{"formula": "tantalum diboride", "sg": "I41/amd", "case": "(1 0 0) surface, slab thickness = 6.4 Å", "xc": "PBEsol", "D(E) averaged from about 0.2 eV below to about 0.2 eV above E_F [states/eV per atom]": 0.225}
{"formula": "HfPd4Al3", "sg": "R-3m", "case": "(11-20) surface, 8.8 Å film", "xc": "PBEsol", "remark": "doubtful", "D(E) averaged from about 0.2 eV below to about 0.2 eV above E_F [states/eV per atom]": 0.488}
{"formula": "Ti2Fe", "sg": "I4/mmm", "case": "(1 1 0) surface, slab thickness = 10.4 Å", "xc": "HSE12", "D(E) averaged from about 0.2 eV below to about 0.2 eV above E_F [states/eV per atom]": 0.325}
{"formula": "AgInBi", "sg": "Immm", "case": "(100) surface, 4.2 Å film", "xc": "r2SCAN", "D(E) averaged from about 0.2 eV below to about 0.2 eV above E_F [states/eV per atom]": 0.532}
{"formula": "Ta5Nb4Pt", "case": "(110) film, about 9 Å thick ({110} on the underlying cubic axes)", "xc": "PBEsol", "D(E) averaged from about 0.2 eV below to about 0.2 eV above E_F [states/eV per atom]": 1.057}
{"formula": "Ru2Ni", "sg": "Cmcm", "case": "(0 0 1) surface, slab thickness = 10.5 Å", "xc": "r2SCAN", "D(E) averaged from about 0.2 eV below to about 0.2 eV above E_F [states/eV per atom]": 1.167}
{"formula": "Sc4GaGeC2", "sg": "P-6m2", "case": "(11-20) surface, slab thickness = 8.2 Å", "xc": "HISS", "remark": "doubtful", "D(E) averaged from about 0.2 eV below to about 0.2 eV above E_F [states/eV per atom]": 0.185}
{"formula": "Sc4Cu2ZnAl", "sg": "R-3m", "xc": "rev-vdW-DF2", "D(E) averaged from about 0.2 eV below to about 0.2 eV above E_F [states/eV per atom]": 0.890}
{"formula": "LaCoBC", "sg": "P4/nmm", "xc": "vdW-DF-cx", "D(E) averaged from about 0.2 eV below to about 0.2 eV above E_F [states/eV per atom]": 0.989, "spin polarisation near the Fermi level [%]": -30.80, "highest spin moment of any atom [μB]": 0.297}
{"formula": "MgZr3Ti2", "sg": "P4/mmm", "xc": "HSE06", "D(E) averaged from about 0.2 eV below to about 0.2 eV above E_F [states/eV per atom]": 0.740}
{"formula": "HfPt2Cu", "case": "thin film exposing the (100) face, ~8 Å slab cut parallel to {110} of the tetragonal parent structure, with Li occupying the outermost Cu sites", "xc": "optB88-vdW", "D(E) averaged from about 0.2 eV below to about 0.2 eV above E_F [states/eV per atom]": 0.748}
{"formula": "PtHg", "case": "thin film exposing the (110) face, t ≈ 8 Å, outermost Hg atoms replaced with Mn", "xc": "r2SCAN", "D(E) averaged from about 0.2 eV below to about 0.2 eV above E_F [states/eV per atom]": 0.352, "spin polarisation near the Fermi level [%]": -27.22, "highest spin moment of any atom [μB]": 4.522}
{"formula": "Ir7Rh3", "sg": "C2/m", "xc": "HSE03", "D(E) averaged from about 0.2 eV below to about 0.2 eV above E_F [states/eV per atom]": 0.843}
{"formula": "Ru5Ni3", "sg": "P3m1", "xc": "r2SCAN", "D(E) averaged from about 0.2 eV below to about 0.2 eV above E_F [states/eV per atom]": 1.132, "polycrystalline shear modulus in the Voigt-Reuss-Hill approximation [GPa]": 127.5, "Young's modulus (Voigt–Reuss–Hill average) [GPa]": 332.6, "C11 [GPa]": 480.6, "C12 [GPa]": 199.0, "C13 [GPa]": 173.1}
{"formula": "NbW2Si6", "sg": "I4/mmm", "xc": "PBEsol", "D(E) averaged from about 0.2 eV below to about 0.2 eV above E_F [states/eV per atom]": 0.218, "polycrystalline shear modulus in the Voigt-Reuss-Hill approximation [GPa]": 175.9, "Young's modulus (Voigt–Reuss–Hill average) [GPa]": 415.0, "C11 [GPa]": 362.6, "C12 [GPa]": 154.1, "C13 [GPa]": 102.9}
{"formula": "Si2Te", "sg": "Cmcm", "xc": "rVV10", "D(E) averaged from about 0.2 eV below to about 0.2 eV above E_F [states/eV per atom]": 0.171}